hydroxylated m-ZrO2(-111), bridging OH coverage 4.5 nm⁻², reaction O-H* + Mo(cht)(CO)3 → O-Mo(CO)3(cht·H)* (Mo(cht)(CO)3 = tricarbonyl(cycloheptatriene)molybdenum), 1.33 nm² periodic slab, gas held at 10 Pa
functional: transition-state theory on HSE06-D3(BJ)//r2SCAN+rVV10
remark: r2SCAN+rVV10 missed its lab check on sticking probabilities; a lower, reacted state exists
log10 of the back-reaction rate constant in s⁻¹ at 250 °C: 9.8